First-principles data

Compound & System & Theory & Remark & Result \\
\hline
amorphous indium gallium zinc oxide with an atomic ratio of In:Ga:Zn = 3:2:1 & Zn atom (with a share of the trapped electrons; neighbours O at 1.91, 2.01 and 2.17 Å; nearest metal Ga at 2.39 Å; 1.48 Å from the defect) at an O vacancy with one H 3.5 Å away (charge -1; as H on metal; the missing O was bonded to 1 Ga and 3 Zn; the metals nearest to the vacant site are Zn at 1.5 Å, Ga at 1.7 Å, Zn at 2.0 Å, In at 3.3 Å and Ga at 3.5 Å) & HSE06 on r2SCAN geometries & such values missed their lab check; a learned potential made the glass; metals trap two of the electrons, and in HSE06 such forms are almost never as stable as charge +1; the sign means little, as η is near 1 & zinc-67 quadrupolar coupling C_Q 28.5 MHz; electric-field-gradient (EFG) asymmetry η 0.95 \\
amorphous In-Zn oxide (In:Zn = 2:1) & Zn atom (with a share of the trapped electrons; neighbours O at 1.96, 1.99 and 2.08 Å; nearest metal In at 2.82 Å; 4.08 Å from the defect) at interstitial H (charge -1; as a hydroxyl; nearest metals Zn at 2.5 Å, In at 2.5 Å, Zn at 2.5 Å, In at 2.9 Å and Zn at 3.1 Å) & LAK on r2SCAN geometries & such values missed their lab check; a learned potential made the glass; it may ionize in a larger cell; metals trap two of the electrons, and in HSE06 such forms are almost never as stable as charge +1 & zinc-67 quadrupolar coupling C_Q -20.4 MHz; electric-field-gradient (EFG) asymmetry η 0.33 \\
amorphous In-Ga-Zn oxide (In:Ga:Zn = 5:1:3) & Zn atom (bonded to 4 O; 2.02 Å from the defect) at an O vacancy (charge +2; the missing O was bonded to 2 In and 2 Zn; nearest metals Zn at 1.8 Å, Zn at 2.0 Å, In at 2.4 Å, In at 2.4 Å and Ga at 3.1 Å) & HSE06 on r2SCAN geometries & such values missed their lab check; a learned potential made the glass; includes a lasting rearrangement of the glass; the sign means little, as η is near 1 & zinc-67 quadrupolar coupling C_Q 15.0 MHz \\
amorphous Ga-Zn oxide (Ga:Zn = 1:1) & Zn atom (bonded to 3 O; to 4 O without the defect; 2.49 Å from the defect) at interstitial H (charge -1; as a hydroxyl; nearest metals Zn at 2.3 Å, Zn at 2.5 Å, Zn at 2.6 Å, Zn at 2.6 Å and Ga at 2.8 Å) & r²SCAN & such values missed their lab check; a learned potential made the glass; metals trap two of the electrons & zinc-67 quadrupolar coupling C_Q -24.0 MHz; electric-field-gradient (EFG) asymmetry η 0.66 \\
amorphous indium gallium zinc oxide with an atomic ratio of In:Ga:Zn = 1:1:4 & Zn atom (bonded to 4 O; 3.87 Å from the defect) at an O vacancy holding one H (charge -1; as H on metal; the missing O was bonded to 1 In and 3 Zn; nearest metals Zn at 1.7 Å, Zn at 1.9 Å, Zn at 2.0 Å, In at 2.4 Å and Zn at 3.6 Å) & HSE06 on r2SCAN geometries & such values missed their lab check; a learned potential made the glass; it may ionize in a larger cell; metals trap two of the electrons, and in HSE06 such forms are almost never as stable as charge +1; includes a lasting rearrangement of the glass & zinc-67 quadrupolar coupling C_Q -25.9 MHz \\
amorphous indium-zinc oxide (1:2 In:Zn) & Zn atom (bonded to 4 O; 3.55 Å from the defect) at an O vacancy holding one H (charge -1; as H on metal; the missing O was bonded to 2 In and 2 Zn; nearest metals In at 1.9 Å, Zn at 2.1 Å, Zn at 2.1 Å, In at 2.2 Å and Zn at 3.5 Å) & LAK on r2SCAN geometries & such values missed their lab check; a learned potential made the glass; it may ionize in a larger cell; metals trap two of the electrons, and in HSE06 such forms are almost never as stable as charge +1 & zinc-67 quadrupolar coupling C_Q 21.5 MHz \\
amorphous indium gallium zinc oxide with an atomic ratio of In:Ga:Zn = 5:1:6 & Zn atom (bonded to 5 O at 1.89 to 2.35 Å), defect-free, melt-quenched sample 7 & r²SCAN & such values missed their lab check; a learned potential made the glass & zinc-67 quadrupolar coupling C_Q -29.6 MHz; electric-field-gradient (EFG) asymmetry η 0.58 \\
amorphous In-Ga-Zn oxide (In:Ga:Zn = 1:3:6) & Zn atom (bonded to 4 O; 3.61 Å from the defect) at an O vacancy holding one H (charge +1; as H on metal; the missing O was bonded to 1 Ga and 3 Zn; nearest metals Zn at 1.6 Å, Ga at 2.3 Å, Zn at 2.5 Å, Ga at 3.0 Å and Zn at 3.2 Å) & HSE06 on r2SCAN geometries & such values missed their lab check; a learned potential made the glass; the sign means little, as η is near 1 & zinc-67 quadrupolar coupling C_Q 15.3 MHz \\